First-principles data

Formula & Space group & Case & Method & Remark & CBM effective mass [m0] \\
\hline
chalcopyrite AlAgS$_2$ & - & +4.5% [110]/[001] shear strain & DFT-HSE06 & - & 0.24 \\
ordered GaTe$_{0.25}$Se$_{0.75}$ & Cm & under uniaxial strain of +2.4% in the [010] direction, other dimensions fixed & vdW-DF-C09 & doubtful: the differences between the cells may be largely numerical noise or rounding & 0.11 \\
CuNaSe & Cmme & - & DFT-PBEsol & - & 0.39 \\
Pb$_3$MgS$_4$ & C2/m & biaxially strained by +1% in the (001) plane & DFT-PBEsol & - & 0.24 \\
C$_{20}$H$_{16}$Br$_2$ & P$\bar{1}$ & pressure: 3 GPa & vdW-DF2 & - & 1.42 \\
NbY$_3$O$_7$ & Cmcm & biaxially strained by +2.4% in the (001) plane & DFT-PBEsol & doubtful & 1.50 \\
Br$_3$F & Cmc2$_1$ & pressure: 2 GPa & HSE06+D3 & - & 0.60 \\
B2 CaSe & - & - & DFT-r2SCAN & - & 0.47 \\
RbLiH2Br2Cl2 & C2 & +2.4% uniaxial strain along [010] & DFT-HSE06 & - & 0.44 \\
C$_4$OS$_5$ & Pc & pressure: 2 GPa & r²SCAN+D4 & - & 1.50 \\
ordered Cd$_{0.4}$Zn$_{0.6}$S$_{0.2}$Te$_{0.8}$ & R3m & - & DFT-r2SCAN & - & 0.13 \\
AgRbCs$_4$O$_2$Se & P4/mmm & - & DFT-r2SCAN & - & 0.55 \\
Zn$_2$SO$_4$ & P2/c & - & DFT-r2SCAN & doubtful & 0.40 \\
BiAgBaTe$_3$ & P2$_1$/m & - & DFT-PBEsol & - & 0.21 \\
C3H9In & P42/n & at 4.5 GPa & vdW-DF-cx & - & 0.80 \\
Bi2OS2 & P4/nmm & - & TASK & - & 0.23 \\